We ran PBE on a substitutional antimony impurity at the germanium site (SbGe) in PbGeCSi in P3m1 (25% Sb) and found that its N(E) within ~0.4 eV of EF is 0.281 states/eV per atom.